cubic HfAuAl (F4̄3m, no. 216) by DFT-r2SCAN (remark: signs depend on the cell's orientation) => piezoelectric stress coefficient (e14) 0.68 C/m²
ZnNi2AsO6 (P1) by r2SCAN+U and HSE06 (remark: signs depend on the cell's orientation) => piezoelectric stress coefficient (e21) 0.54 C/m², piezoelectric stress coefficient (e22) -0.97 C/m², piezoelectric stress coefficient (e23) -0.07 C/m², piezoelectric stress coefficient (e24) -0.32 C/m², piezoelectric stress coefficient (e25) -0.40 C/m², piezoelectric stress coefficient (e26) 0.63 C/m²
TiRhSn (Cm) by DFT-r2SCAN (remark: signs depend on the cell's orientation) => piezoelectric stress coefficient (e11) -0.38 C/m², piezoelectric stress coefficient (e12) 1.44 C/m², piezoelectric stress coefficient (e13) 0.41 C/m², piezoelectric stress coefficient (e15) 0.38 C/m², piezoelectric stress coefficient (e24) 0.57 C/m², piezoelectric stress coefficient (e26) 1.05 C/m²
tetragonal CuZn₂AlS₄ (I4̄2m, no. 121) by DFT-r2SCAN (remark: signs depend on the cell's orientation) => piezoelectric stress coefficient (e14) -0.16 C/m², piezoelectric stress coefficient (e36) -0.13 C/m²
tetragonal MgZnO₂ (I4̄2d, no. 122) by DFT-r2SCAN (remark: signs depend on the cell's orientation) => piezoelectric stress coefficient (e14) 0.79 C/m², piezoelectric stress coefficient (e36) 0.77 C/m²
triclinic BaAg₂SnTe₃S (P1, no. 1) by r2SCAN+rVV10 and r2SCAN (remark: signs depend on the cell's orientation) => piezoelectric stress coefficient (e31) -0.03 C/m², piezoelectric stress coefficient (e32) 0.09 C/m², piezoelectric stress coefficient (e33) 0.17 C/m², piezoelectric stress coefficient (e34) -0.09 C/m², piezoelectric stress coefficient (e35) 0.07 C/m², piezoelectric stress coefficient (e36) 0.00 C/m²
trigonal CaBr₂·6H₂O (P321, no. 150) by r2SCAN+rVV10 and r2SCAN (remark: signs depend on the cell's orientation) => piezoelectric stress coefficient (e11) -0.01 C/m², piezoelectric stress coefficient (e14) 0.04 C/m²
Sn2SeS3 (Pm) by r2SCAN+rVV10 and r2SCAN (remark: signs depend on the cell's orientation) => piezoelectric stress coefficient (e31) 0.00 C/m², piezoelectric stress coefficient (e32) 0.07 C/m², piezoelectric stress coefficient (e33) -0.07 C/m², piezoelectric stress coefficient (e35) 0.03 C/m²
tetragonal Cu₂MnTiS₄ (I4̄2m, no. 121) by r2SCAN and HSE06 (remark: signs depend on the cell's orientation) => piezoelectric stress coefficient (e14) -0.02 C/m², piezoelectric stress coefficient (e36) -0.22 C/m²
Ti3TeO8 (P1) by DFT-r2SCAN (remark: signs depend on the cell's orientation) => piezoelectric stress coefficient (e11) -0.27 C/m², piezoelectric stress coefficient (e12) -0.11 C/m², piezoelectric stress coefficient (e13) -0.17 C/m², piezoelectric stress coefficient (e14) -0.15 C/m², piezoelectric stress coefficient (e15) 0.05 C/m², piezoelectric stress coefficient (e16) 0.09 C/m²
monoclinic ZnGa₂Se₂S₂ (C2, no. 5) by DFT-r2SCAN (remark: signs depend on the cell's orientation) => piezoelectric stress coefficient (e34) -0.04 C/m², piezoelectric stress coefficient (e36) -0.02 C/m²
monoclinic Ba₅Mo₂O₁₀ (Cc, no. 9) by r2SCAN+U and PBEsol+U (remark: signs depend on the cell's orientation) => piezoelectric stress coefficient (e31) 0.19 C/m², piezoelectric stress coefficient (e32) 0.17 C/m², piezoelectric stress coefficient (e33) 0.02 C/m², piezoelectric stress coefficient (e35) -0.02 C/m²
hexagonal LuGaO₃ (P6₃cm, no. 185) by DFT-r2SCAN (remark: signs depend on the cell's orientation) => piezoelectric stress coefficient (e15) 0.08 C/m², piezoelectric stress coefficient (e31) 0.01 C/m², piezoelectric stress coefficient (e33) -0.11 C/m²
Ag3(SeO4)F (P-43m) by DFT-r2SCAN (remark: signs depend on the cell's orientation) => piezoelectric stress coefficient (e14) 0.66 C/m²
Sr4SbPO (I4mm) by r2SCAN+rVV10 and r2SCAN (remark: signs depend on the cell's orientation) => piezoelectric stress coefficient (e15) -0.07 C/m², piezoelectric stress coefficient (e31) -0.09 C/m², piezoelectric stress coefficient (e33) 0.62 C/m²
tetragonal Ag₂SO₄ (disilver sulfate) (I4̄2m, no. 121) by DFT-r2SCAN (remark: signs depend on the cell's orientation) => piezoelectric stress coefficient (e14) 0.13 C/m², piezoelectric stress coefficient (e36) -0.12 C/m²
orthorhombic LaBiAl₂O₆ (Imm2, no. 44) by DFT-r2SCAN (remark: signs depend on the cell's orientation) => piezoelectric stress coefficient (e15) 2.39 C/m², piezoelectric stress coefficient (e24) 0.86 C/m², piezoelectric stress coefficient (e31) 1.94 C/m², piezoelectric stress coefficient (e32) 1.25 C/m², piezoelectric stress coefficient (e33) 3.04 C/m²
monoclinic SrZnB₂O₅ (C2, no. 5) by DFT-r2SCAN (remark: signs depend on the cell's orientation) => piezoelectric stress coefficient (e14) -0.04 C/m², piezoelectric stress coefficient (e16) 0.02 C/m², piezoelectric stress coefficient (e21) -0.08 C/m², piezoelectric stress coefficient (e22) -0.75 C/m², piezoelectric stress coefficient (e23) 0.00 C/m², piezoelectric stress coefficient (e25) -0.15 C/m²
tetragonal TaON (tantalum oxide nitride) (I4₁md, no. 109) by DFT-r2SCAN (remark: signs depend on the cell's orientation) => piezoelectric stress coefficient (e15) -1.65 C/m², piezoelectric stress coefficient (e31) -1.66 C/m², piezoelectric stress coefficient (e33) -1.18 C/m²
tetragonal Ag₃InAl₂Se₆ (I4̄, no. 82) by r2SCAN+rVV10 and r2SCAN (remark: signs depend on the cell's orientation) => piezoelectric stress coefficient (e14) -0.33 C/m², piezoelectric stress coefficient (e15) 0.01 C/m², piezoelectric stress coefficient (e31) 0.02 C/m², piezoelectric stress coefficient (e36) -0.14 C/m²
tetragonal Ag₂BeSiS₄ (I4̄, no. 82) by DFT-r2SCAN (remark: signs depend on the cell's orientation) => piezoelectric stress coefficient (e14) 0.32 C/m², piezoelectric stress coefficient (e15) -0.01 C/m², piezoelectric stress coefficient (e31) 0.03 C/m², piezoelectric stress coefficient (e36) 0.07 C/m²
tetragonal CaSiN₂ (calcium silicon nitride) (I4̄2d, no. 122) by DFT-r2SCAN (remark: signs depend on the cell's orientation) => piezoelectric stress coefficient (e14) 0.49 C/m², piezoelectric stress coefficient (e36) 2.72 C/m²
hexagonal La₃MnInS₇ (P6₃, no. 173) by r2SCAN and HSE06 (remark: signs depend on the cell's orientation) => piezoelectric stress coefficient (e14) -0.04 C/m², piezoelectric stress coefficient (e15) 0.00 C/m², piezoelectric stress coefficient (e31) -0.02 C/m², piezoelectric stress coefficient (e33) -1.52 C/m²
rhombohedral Zn₃InAlO₆ (R3m, no. 160) by DFT-r2SCAN (remark: signs depend on the cell's orientation) => piezoelectric stress coefficient (e15) -0.12 C/m², piezoelectric stress coefficient (e22) 0.12 C/m², piezoelectric stress coefficient (e31) -0.09 C/m², piezoelectric stress coefficient (e33) 0.31 C/m²